First-principles data

| Compound | Case | Theory | Remark | Result |
|---|---|---|---|---|
| Hf(NH2)Cl4 adsorbed on Hf/N-terminated HfN(100) | - | rev-vdW-DF2 | the program warned about an electronic state | d_min(Hf–N), adsorbate Hf to surface N 2.26 Å; shortest hafnium-hafnium bond from adsorbate to surface 3.31 Å; d_min(Cl–Hf), adsorbate Cl to surface Hf 2.57 Å; d_min(N–Hf), adsorbate N to surface Hf 2.25 Å; r_max(Hf–Cl), adsorbate-internal bonds 2.56 Å; d(Hf–N) in the adsorbate 2.20 Å |
| HfCl4 adsorbate on a bare β-Si3N4(10-10) slab | coverage 0.76 per nm², intact | r2SCAN+rVV10 | partly dissociated, with a bond stretched by over 18%; at best metastable, as a reacted form is lower in r2SCAN+rVV10 | d_min(Hf_ads-N_surf) 2.33 Å; d_min(Cl_ads-Si_surf) 2.13 Å; largest change in Hf-Cl bond length on adsorption 0.470 Å |